Computed values

We ran r²SCAN+rVV10 on Nb_4/β-Si$_3$N$_4$(10$\bar{1}$0), NH$_2$ density 4.5 nm⁻², NH density 4.5 nm⁻² (lowest-energy structure lying parallel to the surface) (remark: may include a change of the surface itself; the flat form isn't level) and found that its r$_{min}$(Nb-Nb) within the cluster is 2.32 Å, its shortest interatomic distance to H in the surface is 2.19 Å, its cluster charge by Bader (QTAIM) partitioning is 0.34 e, its net spin magnetization of the cluster by Hirshfeld partitioning is 0.1 Bohr magnetons and its E$_{adh}$ (vs. isolated cluster at its as-adsorbed geometry, positive if bound) is 3.02 eV.
We ran DFT-r2SCAN on Al$_3$Sc (scandium trialuminide) (Pm$\bar{3}$m) (L1_2 structure, at 8 GPa hydrostatic pressure, uniaxial tension along [100], other stresses relaxed, stress and strain measured from the pressurized state) (remark: past the first instability in r2SCAN) and found that its d$_{min}$(Al–Al) at peak stress (neighbor pairs of the unstrained lattice) is 2.7 Å, its length of the longest original Al–Al bond at the stress maximum is 3.22 Å, its minimum Al–Sc distance at maximum stress among atoms that are neighbors in the unstrained crystal is 2.7 Å and its d$_{max}$(Al–Sc) at peak stress over pairs that are neighbors at zero strain is 3.22 Å.